With rev-vdW-DF2, we obtain for Mn2GeCl6 [P-31m] a G_Hill of 11.47 GPa, a Young's modulus E in the Hill approximation of 29.49 GPa, an elastic constant C11 of 60.53 GPa, an elastic constant C12 of 20.01 GPa, an elastic constant C13 of 10.83 GPa and an elastic constant C33 of 24.96 GPa. Calculations on CoMnP [P6̄2m] with SevenNet-l3i5 (machine-learned potential) yield a G_Hill of 68.68 GPa, a Young's modulus E in the Hill approximation of 174.9 GPa, an elastic constant C11 of 241.6 GPa, an elastic constant C12 of 121.3 GPa, an elastic constant C13 of 90.65 GPa and an elastic constant C33 of 135.9 GPa. With PET-OMat-S (machine-learned potential), we obtain for CrMn₈ [I4/mmm] a G_Hill of 62.19 GPa, a Young's modulus E in the Hill approximation of 160.1 GPa, an elastic constant C11 of 252.8 GPa, an elastic constant C12 of 2.80 GPa, an elastic constant C13 of 116.3 GPa and an elastic constant C33 of 151.4 GPa. Calculations on Sn3SbO4F3 [R3] with SevenNet-l3i5 (machine-learned potential) yield a G_Hill of 9.55 GPa, a Young's modulus E in the Hill approximation of 22.54 GPa, an elastic constant C11 of 16.12 GPa, an elastic constant C12 of 1.30 GPa, an elastic constant C13 of 3.96 GPa and an elastic constant C33 of 84.51 GPa. With PET-OMat-S (machine-learned potential), we obtain for Co₂RhSc₃ [I4/mmm] (67% unlike-species pairs, I4/mmm ordering) a G_Hill of 54.52 GPa, a Young's modulus E in the Hill approximation of 142.4 GPa, a highest Γ-point phonon frequency of the simulation cell of 294.3 cm-1, a ΔE relative to the P4/mmm configuration of 7.500 meV atom⁻¹, a Voigt-Reuss-Hill Poisson ratio ν_VRH of 0.306 and a polycrystalline longitudinal sound velocity of 5.603 km/s. With PET-OMat-S (machine-learned potential), we obtain for BiLa₃LuSb₃ [Amm2] a G_Hill of 25.42 GPa, a Young's modulus E in the Hill approximation of 65.44 GPa, a Voigt-Reuss-Hill Poisson ratio ν_VRH of 0.287, a polycrystalline longitudinal sound velocity of 3.453 km/s, an aggregate shear-wave velocity VS of 1.887 km/s and a Debye temperature from elastic constants of 193.6 K. Calculations on CuGe₂PtSr [I4̄m2] with MACE-MPA-0 (machine-learned potential) yield a G_Hill of 22.86 GPa, a Young's modulus E in the Hill approximation of 62.02 GPa, an elastic constant C11 of 128.6 GPa, an elastic constant C12 of 24.70 GPa, an elastic constant C13 of 60.58 GPa and an elastic constant C33 of 100.1 GPa. With SevenNet-l3i5 (machine-learned potential), we obtain for AlCrFe [I4mm] (remark: doubtful: it relaxed to a cell whose proportions differ from the given one's by over 8%) a G_Hill of 64.94 GPa, a Young's modulus E in the Hill approximation of 173.3 GPa, an elastic constant C11 of 209.9 GPa, an elastic constant C12 of 149.7 GPa, an elastic constant C13 of 147.5 GPa and an elastic constant C33 of 275.9 GPa. Calculations on S₄VZr [I4̄] with PET-OMat-S (machine-learned potential) yield a G_Hill of 5.44 GPa, a Young's modulus E in the Hill approximation of 13.31 GPa, an elastic constant C11 of 15.17 GPa, an elastic constant C12 of 0.56 GPa, an elastic constant C13 of 6.46 GPa and an elastic constant C33 of 17.61 GPa. With MACE-MPA-0 (machine-learned potential), we obtain for Li₃MgO [Pm3̄m] a G_Hill of 23.26 GPa, a Young's modulus E in the Hill approximation of 57.89 GPa, an elastic constant C11 of 55.97 GPa, an elastic constant C12 of 28.63 GPa, an elastic constant C44 of 33.21 GPa and a Voigt-Reuss-Hill Poisson ratio ν_VRH of 0.244. Calculations on CoPd₂Sc₄Zn [R3̄m] with PET-OMat-S (machine-learned potential) yield a G_Hill of 37.23 GPa, a Young's modulus E in the Hill approximation of 99.19 GPa, an elastic constant C11 of 151.3 GPa, an elastic constant C12 of 78.04 GPa, an elastic constant C13 of 67.24 GPa and an elastic constant C33 of 158.5 GPa. With PET-OMat-S (machine-learned potential), we obtain for Os2Ni9As [P4/mmm] a G_Hill of 63.11 GPa, a Young's modulus E in the Hill approximation of 172.0 GPa, an elastic constant C11 of 262.3 GPa, an elastic constant C12 of 194.8 GPa, an elastic constant C13 of 177.2 GPa and an elastic constant C33 of 256.8 GPa. Calculations on Ag₂Ba₂S₅U [C2/m] with DFT-PBEsol yield a G_Hill of 25.05 GPa, a Young's modulus E in the Hill approximation of 64.73 GPa, a largest single-site spin moment (m_max) of 1.800 μB, a Voigt-Reuss-Hill Poisson ratio ν_VRH of 0.292, a polycrystalline longitudinal sound velocity of 3.743 km/s and an aggregate shear-wave velocity VS of 2.029 km/s. With DFT-PBEsol, we obtain for K5PtAuO2 [P4/mmm] a G_Hill of 12.70 GPa, a Young's modulus E in the Hill approximation of 32.45 GPa, an elastic constant C11 of 49.24 GPa, an elastic constant C12 of 6.07 GPa, an elastic constant C13 of 9.40 GPa and an elastic constant C33 of 76.11 GPa. Calculations on Al₄BiP₃ [I4̄2m] (constrained to the Ga₄P₃Bi lattice) with DFT-PBEsol yield a G_Hill of 38.61 GPa, a Young's modulus E in the Hill approximation of 99.34 GPa, an elastic constant C11 of 112.7 GPa, an elastic constant C12 of 59.97 GPa and an elastic constant C13 of 60.44 GPa. With DFT-r2SCAN, we obtain for Zr2SiGeO8 [I-4m2] a G_Hill of 97.99 GPa, a Young's modulus E in the Hill approximation of 255.8 GPa, an elastic constant C11 of 393.3 GPa, an elastic constant C12 of 76.82 GPa and an elastic constant C13 of 149.6 GPa. Calculations on Mg₆SeTe₅ [C2/m] with DFT-r2SCAN yield a G_Hill of 35.42 GPa, a Young's modulus E in the Hill approximation of 86.70 GPa, a Voigt-Reuss-Hill Poisson ratio ν_VRH of 0.224, a polycrystalline longitudinal sound velocity of 4.591 km/s and an aggregate shear-wave velocity VS of 2.738 km/s. With rVV10, we obtain for C₇H₅P [Pc] (constrained to the C₇H₅As lattice) a G_Hill of 3.17 GPa, a Young's modulus E in the Hill approximation of 8.25 GPa and a Voigt-Reuss-Hill Poisson ratio ν_VRH of 0.299. With DFT-PBEsol, we obtain for AlPS₂Se₂ [P1] a G_Hill of 14.70 GPa, a Young's modulus E in the Hill approximation of 36.22 GPa, a Voigt-Reuss-Hill Poisson ratio ν_VRH of 0.232, a polycrystalline longitudinal sound velocity of 3.594 km/s and an aggregate shear-wave velocity VS of 2.123 km/s. With EAM (force field), we obtain for Ag₄Pt₇ [C2/m] a G_Hill of 53.97 GPa, a Young's modulus E in the Hill approximation of 148.6 GPa, a Voigt-Reuss-Hill Poisson ratio ν_VRH of 0.377, a polycrystalline longitudinal sound velocity of 3.925 km/s, an aggregate shear-wave velocity VS of 1.744 km/s and a Debye temperature from elastic constants of 236.1 K. With SevenNet-0 (machine-learned potential), we obtain for triclinic disilver dimolybdate a G_Hill of 10.16 GPa, a Young's modulus E in the Hill approximation of 27.96 GPa, a Voigt-Reuss-Hill Poisson ratio ν_VRH of 0.377, a polycrystalline longitudinal sound velocity of 3.107 km/s, an aggregate shear-wave velocity VS of 1.383 km/s and a Debye temperature from elastic constants of 189.3 K. Calculations on SrAg6Si2 [P4/mmm] with DFT-r2SCAN (remark: doubtful) yield a G_Hill of 36.24 GPa, an elastic constant C33 of 127.6 GPa, a Voigt-Reuss-Hill Poisson ratio ν_VRH of 0.317, a polycrystalline longitudinal sound velocity of 4.191 km/s, an aggregate shear-wave velocity VS of 2.170 km/s and a Debye temperature from elastic constants of 271.2 K. With rVV10, we obtain for MoSeTe [P3m1] a G_Hill of 23.44 GPa, a Young's modulus E in the Hill approximation of 59.72 GPa, an elastic constant C11 of 127.5 GPa, an elastic constant C12 of 9.11 GPa, an elastic constant C13 of 27.95 GPa and an elastic constant C33 of 45.63 GPa. With PET-OMAD-S (machine-learned potential), we obtain for CdS₅SeZn₅ [P3m1] a G_Hill of 28.84 GPa, a Young's modulus E in the Hill approximation of 76.08 GPa, an elastic constant C11 of 108.8 GPa, an elastic constant C12 of 53.18 GPa, an elastic constant C13 of 42.64 GPa and an elastic constant C33 of 136.1 GPa.